Calculations on the reaction Si-O + NH3 → Si-NH2 + H-O of one molecule with one Si-O bond in a-SiO2 (normal density, bond-switching model) (at one 1.61 Å bond picked as typical, with the attacked Si bonded to 4 O, and the leaving O to 2 Si at an angle of 146° to the bond) with PBE0-D3(BJ) on r2SCAN+rVV10 geometries (remark: the glass is a bond-switching model) yield a calculated gap of the cell at Γ (before the molecule comes) of 8.31 eV, a calculated gap of the cell at Γ (with the molecule beside it, before it reacts) of 7.75 eV, a calculated gap of the cell at Γ (at the transition state) of 7.19 eV and a calculated gap of the cell at Γ (in the product) of 7.93 eV.
Calculations on a freestanding (11-20)-oriented film of wurtzite AlN (P63mc, 7 cation layers thick) (bare) with r2SCAN+rVV10 (remark: not checked against measurements) yield a mean bond length in cation layer 1 (counted from the surface, mean of both faces) of 1.807 Å, a mean bond length in cation layer 2 (counted from the surface, mean of both faces) of 1.883 Å, a mean bond length in cation layer 3 (counted from the surface, mean of both faces) of 1.893 Å and a mean bond length in cation layer 4 (counted from the surface, mean of both faces) of 1.887 Å.
Calculations on an O atom (of a hydroxyl; neighbours Zn at 1.92 Å (which has 3 O), Zn at 2.15 Å (5 O), In at 2.18 Å (7 O); H at 0.989 Å; 0.99 Å from the defect) at interstitial H (charge -1; as a hydroxyl; nearest metals Zn at 2.5 Å, Zn at 2.6 Å, In at 2.6 Å, In at 2.8 Å and Ga at 2.9 Å) in amorphous InGaZnO4 with r2SCAN ΔSCF (remark: a learned potential made the glass; metals trap two of the electrons, and in HSE06 such forms are almost never as stable as charge +1; includes a lasting rearrangement of the glass; without the cell's charged background, about 0.2 eV higher per unit of positive charge) yield a core-level O 1s binding-energy shift (relative to its element's mean in the defect-free film) of 0.65 eV.
Calculations on a C atom (bonded to 3 H, and to 3 Ru of the surface) of intact adsorbed CH3 on Ru(0001)-(2×2) with 0.25 ML of O in hcp sites (coverage 0.99 per nm²) with r2SCAN ΔSCF on r2SCAN+rVV10 geometries (remark: not checked against measurements) yield a core-level C 1s binding-energy shift (relative to C bonded to 4 H in gaseous CH4, after adding the adsorbate-free surface's work function) of -1.78 eV, an initial-state part of the C 1s shift (relative to C bonded to 4 H in gaseous CH4, after adding the adsorbate-free surface's work function) of 2.42 eV and a final-state (screening) part of the C 1s shift (relative to C bonded to 4 H in gaseous CH4, after adding the adsorbate-free surface's work function) of -4.20 eV.